Computed values

r²SCAN predicts that an O atom (bonded to 1 In and 2 Ga; 2.78 Å from the defect) at interstitial H (charge -1; as H on metal; nearest metals Ga at 1.6 Å, In at 1.9 Å, Ga at 2.7 Å, In at 2.9 Å and Ga at 3.0 Å) in amorphous indium gallium oxide with an atomic In:Ga ratio of 1:1 (remark: such values missed their lab check; a learned potential made the glass; usually not the lowest form at this charge) has an electric quadrupole coupling constant C_Q of the O-17 nucleus of 4.96 MHz and an EFG asymmetry parameter η of 0.56.

LAK on r²SCAN geometries predicts that an O atom (neighbours Ga at 1.77 Å (which has 3 O), In at 2.18 Å (5 O), In at 2.21 Å (5 O); 2.66 Å from the defect) at an O vacancy (charge +2; the missing O was bonded to 1 In, 1 Ga and 2 Zn; nearest metals Ga at 2.4 Å, In at 2.5 Å, Zn at 2.5 Å, Zn at 2.8 Å and Ga at 3.2 Å) in a-InGaZnO₄ (low density, 5.53 g/cc) (remark: such values missed their lab check; a learned potential made the glass) has an electric quadrupole coupling constant C_Q of the O-17 nucleus of 6.59 MHz and an EFG asymmetry parameter η of 0.06.

HSE06 on r²SCAN geometries gives an O atom (bonded to 1 In, 2 Ga and 1 Zn; 3.40 Å from the defect) at an O vacancy holding two H (charge 0; as two H on metals; the missing O was bonded to 2 In, 1 Ga and 1 Zn; nearest metals Zn at 1.9 Å, In at 2.2 Å, Ga at 2.3 Å, In at 2.6 Å and Zn at 3.1 Å) in amorphous indium gallium zinc oxide with an atomic ratio of In:Ga:Zn = 2:1:2 (remark: such values missed their lab check; a learned potential made the glass; includes a lasting rearrangement of the glass) an electric quadrupole coupling constant C_Q of the O-17 nucleus of -3.58 MHz.

LAK on r²SCAN geometries predicts that an O atom (bonded to 2 In and 1 Ga; 3.13 Å from the defect) at an O vacancy (charge 0; the missing O was bonded to 1 In and 2 Ga; nearest metals In at 1.5 Å, Ga at 1.7 Å, Ga at 2.8 Å, Zn at 3.2 Å and Zn at 3.3 Å) in amorphous indium gallium zinc oxide with an atomic ratio of In:Ga:Zn = 2:1:1 (remark: such values missed their lab check; a learned potential made the glass) has an electric quadrupole coupling constant C_Q of the O-17 nucleus of 5.45 MHz.

r²SCAN predicts that an O atom (bonded to 3 Ga; 4.00 Å from the defect) at interstitial H (charge +1; as a hydroxyl; nearest metals Ga at 2.4 Å, Zn at 2.4 Å, Zn at 2.4 Å, Zn at 2.7 Å and Zn at 2.9 Å) in amorphous gallium zinc oxide with an atomic Ga:Zn ratio of 1:2 (remark: such values missed their lab check; a learned potential made the glass; includes a lasting rearrangement of the glass) has an electric quadrupole coupling constant C_Q of the O-17 nucleus of 5.62 MHz and an EFG asymmetry parameter η of 0.49.

HSE06 on r²SCAN geometries gives an O atom (bonded to 1 In and 3 Zn; 2.89 Å from the defect) at an O vacancy (charge +2; the missing O was bonded to 1 In and 3 Zn; nearest metals Zn at 2.3 Å, Zn at 2.3 Å, Zn at 2.5 Å, In at 2.5 Å and Zn at 3.0 Å) in amorphous indium zinc oxide with an atomic In:Zn ratio of 1:1 (remark: such values missed their lab check; a learned potential made the glass) an electric quadrupole coupling constant C_Q of the O-17 nucleus of 2.31 MHz.

HSE06 on r²SCAN geometries gives an O atom (bonded to 2 Ga and 2 Zn; to 1 Ga and 2 Zn without the defect; 3.56 Å from the defect) at interstitial H (charge +1; as a hydroxyl; nearest metals Zn at 2.4 Å, Zn at 2.5 Å, Zn at 2.6 Å, Zn at 2.8 Å and Zn at 2.9 Å) in amorphous indium gallium zinc oxide with an atomic ratio of In:Ga:Zn = 1:3:6 (remark: such values missed their lab check; a learned potential made the glass; includes a lasting rearrangement of the glass) an electric quadrupole coupling constant C_Q of the O-17 nucleus of -3.25 MHz.

r²SCAN predicts that an O atom (bonded to 1 In, 1 Ga and 1 Zn; 2.86 Å from the defect) at an O vacancy holding one H (charge -1; as H on metal; the missing O was bonded to 3 In; nearest metals In at 1.8 Å, In at 2.0 Å, In at 2.5 Å, Zn at 2.6 Å and In at 3.6 Å) in amorphous In-Ga-Zn oxide (In:Ga:Zn = 3:1:1) (remark: such values missed their lab check; a learned potential made the glass; metals trap two of the electrons, and in HSE06 such forms are almost never as stable as charge +1) has an electric quadrupole coupling constant C_Q of the O-17 nucleus of 4.89 MHz and an EFG asymmetry parameter η of 0.30.

LAK on r²SCAN geometries gives an O atom (bonded to 1 Ga and 3 Zn at 1.91 to 2.19 Å) in amorphous gallium zinc oxide with an atomic Ga:Zn ratio of 1:1 (melt-quench model no. 2, without defects) (remark: such values missed their lab check; a learned potential made the glass) an electric quadrupole coupling constant C_Q of the O-17 nucleus of 4.42 MHz.

r²SCAN gives an O atom (bonded to 4 Zn; 3.04 Å from the defect) at an O vacancy holding one H (charge +1; as H on metal; the missing O was bonded to 1 In and 3 Zn; nearest metals Zn at 1.6 Å, Zn at 2.3 Å, In at 2.3 Å, Zn at 2.9 Å and Zn at 3.6 Å) in amorphous indium zinc oxide with an atomic In:Zn ratio of 1:2 (remark: such values missed their lab check; a learned potential made the glass; includes a lasting rearrangement of the glass) an electric quadrupole coupling constant C_Q of the O-17 nucleus of 2.40 MHz and an EFG asymmetry parameter η of 0.53.

r²SCAN with semicore states gives an O atom (bonded to 4 In at 2.18 to 2.27 Å) in amorphous In-Ga-Zn oxide (In:Ga:Zn = 2:2:1) (defect-free, quenched sample 8) (remark: such values missed their lab check; a learned potential made the glass) an electric quadrupole coupling constant C_Q of the O-17 nucleus of -1.10 MHz.

r²SCAN with semicore states gives an O atom (bonded to 1 In and 3 Zn at 1.96 to 2.20 Å) in amorphous In-Ga-Zn oxide (In:Ga:Zn = 4:2:3) (defect-free, quenched sample 5) (remark: such values missed their lab check; a learned potential made the glass) an electric quadrupole coupling constant C_Q of the O-17 nucleus of 1.43 MHz.